Compound, System, Method, Remark, Quadrupolar coupling C_Q(²H) [MHz], EFG asymmetry parameter η
amorphous InGaZnO4, "H atom (neighbours Zn at 1.65 Å (which has 3 O), In at 2.16 Å (5 O), In at 2.43 Å (5 O); nearest O at 2.62 and 2.67 Å) at an O vacancy holding two H (charge +2; as one H on metal and a hydroxyl; the missing O was bonded to 3 In and 1 Zn; nearest metals Zn at 1.7 Å, In at 2.2 Å, In at 2.3 Å, In at 2.5 Å and Zn at 3.0 Å)", HSE06 on r2SCAN geometries, "such values missed their lab check, which had only other elements; a learned potential made the glass", 0.050, 0.24